Computed values

compound; system; method; remark; reaction energy for dissociation at 0 K [eV]
fragmentation of gaseous TaCl4I⁺ to TaCl4⁺ and a neutral I atom; -; ωB97M-V//ωB97X-D3(BJ); not checked against measurements; 0.06
gas-phase dissociation PGMEA⁻ (in loosely held pieces) → CH3OCH2CHCH3⁻ (as loosely held pieces) + OAc; parent molecule: 1-methoxy-2-propyl acetate; ωB97M-V//ωB97X-D3(BJ); "not checked against measurements; the ion is at best metastable"; 2.57
gas-phase fragmentation of GeFI2⁺ to I⁺ and neutral GeFI; -; ωB97M-V//ωB97X-D3(BJ); not checked against measurements; 2.93
the gas-phase dissociation GeI3⁺ → GeI2⁺ + I; -; ωB97M-V//ωB97X-D3(BJ); not checked against measurements; 2.28
gas-phase reaction CF2ClI⁻ → CF2Cl⁻ + I; -; ωB97M-V//ωB97X-D3(BJ); not checked against measurements; 1.36
gas-phase fragmentation of SiH2⁺ to H⁺ and neutral SiH; -; ωB97M-V//ωB97X-D3(BJ); not checked against measurements; 7.68
the gas-phase dissociation HfBr4⁻ → HfBr3 + Br⁻; -; ωB97M-V//ωB97X-D3(BJ); not checked against measurements; 2.58
the gas-phase dissociation Rh(CO)(PF3)⁺ → Rh(CO) + PF3⁺; -; ωB97M-V//ωB97X-D3(BJ); not checked against measurements; 5.17
gas-phase fragmentation of GaOBr⁺ to O⁺ and neutral GaBr; -; ωB97M-V//ωB97X-D3(BJ); not checked against measurements; 6.92
the gas-phase dissociation VOCl3⁻ → VCl3 + O⁻; -; ωB97M-V//ωB97X-D3(BJ); "not checked against measurements; unsure, as CCSD(T) disagrees"; 7.39
gas-phase dissociation FeCp(SiH3)(CO)⁺ (rearranged) → FeCp(SiH3) + CO⁺; -; ωB97M-V//ωB97X-D3(BJ); "not checked against measurements; a ground state's spin is unsure"; 8.21
SiH3 neutral loss (Sc(SiH3)Cl2⁻ → ScCl2⁻, gas phase); -; ωB97M-V//ωB97X-D3(BJ); not checked against measurements; 2.77
gas-phase dissociation GeH(OMe)⁺ → Ge(OMe) + H⁺; -; ωB97M-V//ωB97X-D3(BJ); not checked against measurements; 7.58
gas-phase fragmentation of the CF3SF5⁻ anion to F⁻ and neutral SF5CF2; parent molecule: trifluoromethylsulfur pentafluoride; ωB97M-V//ωB97X-D3(BJ); not checked against measurements; 3.39
the gas-phase dissociation Mo(acac)2⁺ → Mo(acac) + acac⁺ (rearranged); acac: acetylacetonato; ωB97M-V//ωB97X-D3(BJ); "not checked against measurements; a ground state's spin is unsure"; 7.84
gas-phase dissociation PhCF3⁺ → Ph + CF3⁺; parent molecule: trifluoromethylbenzene; ωB97M-V//ωB97X-D3(BJ); not checked against measurements; 4.19